Simulation summary

crystal, case, functional, remark, result
otherwise H-terminated Si(001)-2×1, "band of the umbrella of GeH3 bonded to Si (mixed with the umbrella of GeH3 bonded to Ge; one mode per cell) at the reacting site after the step Ge2H6(g) → GeH3* + GeH3* (at neighbouring atoms of two dimers in one row (bare Si and bare Ge)), simulation cell of 2.4 nm²", r2SCAN+rVV10, "not checked against measurements; this method's intensities are noisy on Si and Ge, and weak ones by twofold or more; the product may have lower forms", "infrared intensity (per cell, field normal to the surface) 170 km/mol"
α-cristobalite SiO2(101) with 4.9 single silanols per nm², "band of the bend of CH bonded to two C and Ru (mixed with the C-C stretch of CH bonded to two C and Ru; the 3rd highest in wavenumber of 5 such; 2 modes per cell) at the reacting site after the step O-H* + Ru(EtCp)(dmpd) → O-Ru(EtCp)* + Hdmpd (dmpd = 2,4-dimethylpentadienyl), 1.6 nm² cell", GGA-PBEsol, "not checked against measurements; the product may have lower forms; rough, from few k-points", "infrared intensity (per cell, summed over both in-plane directions) 5.2 km/mol"
(0001) surface of β-Si3N4 bearing 6.0 NH2 and 6.0 NH per square nanometer, "band of the scissor of NH2 bonded to Si (5 modes per cell) at the reacting site before the step N-H* + Hf(NEtMe)4 → N-Hf(NEtMe)3* + HNEtMe, simulation cell of 1.5 nm²", r2SCAN+rVV10, not checked against measurements, "infrared intensity (per cell, field normal to the surface) 150 km/mol"